DFT results

Task: estimate the r2SCAN result for O substituting for N in zinc-blende GaN (space group F-43m) (1 in 16) (remark: doubtful).
Answer: substitution energy -0.66 eV

Task: estimate the PBE result for the (001) surface of ZnWO4 (space group P2/c) (7.5 Å film).
Answer: ionization potential 7.53 eV

Task: estimate the LDA result for neutral F at an interstitial site (F(i)) in CdZn2Te3 (space group P3m1) (relative to the pure elements, supercell of 24 atoms) (remark: doubtful: it includes the strain energy of another functional's geometry).
Answer: formation energy -2.18 eV

Task: estimate the r2SCAN result for the (100) face of In2BP2As (space group I-4m2) (5.7 Å thick layer) (remark: doubtful: it includes the strain energy of another functional's geometry).
Answer: surface energy 0.60 J/m2